PBEsol predicts that Al₂Au₂U (110) [Cmme, orthorhombic] (t_film = 4.3 Å) (remark: not the ground state) has a net moment of 0.6 μB per atom.
PBEsol predicts that NpAs₂ (neptunium diarsenide) [P4/nmm, tetragonal] has a net moment of 1.0 μB per atom.
PBEsol gives PuTe [Fm-3m] a net moment of 2.9 μB per atom.
HSE06 predicts that Co₂Fe₂Mn₃ (11-20) [R3m, rhombohedral] (t_film = 3.6 Å) has a net moment of 3.1 μB per atom.
LDA predicts that B1 uranium antimonide (001) (t_film = 18.3 Å) has a net moment of 1.3 μB per atom.
HSE06 gives a (11-20) film of Ru2Co2NiAl5 (about 8 Å thick (on the ordered crystal's own axes), with Si for the outermost Al) a net moment of 0.2 μB per atom.
r2SCAN gives CrGeO₄ [I4₁md, tetragonal] a net moment of 0.3 μB per atom.
PBEsol predicts that a thin film exposing the (11-20) face of Ni₂PdPt (approximately 8 Å thick, with Fe on the outermost Pd sites) has a net moment of 0.8 μB per atom.
PBEsol gives the (0001) facet of AmCl₃ (americium(III) chloride) [P6₃/m, hexagonal] (t_film = 4.1 Å) a net moment of 1.5 μB per atom.
HSE06 predicts that the (010) surface of HfZrVN3 [Imm2] (8.9 Å film) has a net moment of 0.4 μB per atom.
HSE06 gives VCs₂F₄ (001) [I4/mmm, tetragonal] (t_film = 7.3 Å) (remark: not the ground state) a net moment of 0.4 μB per atom.
PBEsol gives Rh₄VMg₃ (110) [P4/mmm, tetragonal] (t_film = 10.8 Å) a net moment of 0.0 μB per atom.
WC predicts that a thin film exposing the (101) face of AlCr₄V (approximately 8 Å thick, with Fe on the outermost Cr sites) (remark: doubtful) has a net moment of 0.4 μB per atom.
PBEsol predicts that Rh₄Fe [I4/mmm, tetragonal] (remark: not the ground state) has a net moment of 0.5 μB per atom.
PBEsol gives AgCr₂S₄ (001) [C2/m, monoclinic] (t_film = 15.8 Å) a net moment of 0.7 μB per atom.
PBEsol gives Cu₃AgCo₃ (11-20) [R3m, rhombohedral] (t_film = 5.1 Å) a net moment of 0.7 μB per atom.
HSE06 predicts that Al₆Cu₃Mn (11-20) [P3m1, trigonal] (t_film = 8.2 Å) has a net moment of 0.4 μB per atom.
HISS predicts that Co₃Fe₂Ge [P-3m1, trigonal] has a net moment of 1.8 μB per atom.
rVV10+U gives a 2D form of NpSeO₅ [P2₁/m, monoclinic] (2-layer) a net moment of 0.1 μB per atom.
mBEEF gives MnCaSb₂ [P4/nmm, tetragonal] (remark: not the ground state) a net moment of 1.0 μB per atom.
r2SCAN predicts that the (001) surface of Fe5Co6Al [Immm] (17.9 Å film) has a net moment of 2.0 μB per atom.
HSE06 gives ordered AmAs₀.₅P₀.₅ [P4/mmm, tetragonal] a net moment of 3.0 μB per atom.
LDA gives a sheet of VOCl [Pmmn] (2 layers) a net moment of 0.7 μB per atom.
WC gives the (110) surface of VMn5Ga4 [P4/mmm] (8.0 Å film) (remark: doubtful) a net moment of 1.1 μB per atom.
WC gives the (101) surface of MnFeAl4 [P4/mmm] (11.3 Å film) a net moment of 0.3 μB per atom.
PBEsol predicts that the (100) surface of MnFe3 [I4/mmm] (3.4 Å film) has a net moment of 2.8 μB per atom.
r2SCAN gives the (110) surface of CmO2 [Fm-3m] (9.5 Å film) a net moment of 2.0 μB per atom.
HSEsol gives the (001) surface of Cs2PuO2Cl4 [C2/m] (11.8 Å film) a net moment of 0.2 μB per atom.
PBEsol gives NiAsO₄ [I4₁md, tetragonal] a net moment of 0.2 μB per atom.
HISS gives CrLiSe₂ (11-20) [P-3m1, trigonal] (t_film = 10.9 Å) a net moment of 0.8 μB per atom.
HISS gives Cu₂NiCo [R3m, rhombohedral] (remark: doubtful: the cells may be in different spin or electronic states, so their differences needn't come from the stated change) a net moment of 0.7 μB per atom.
r2SCAN predicts that CrMn₂CGe (100) [I4/mcm, tetragonal] (t_film = 7.8 Å) has a net moment of 1.4 μB per atom.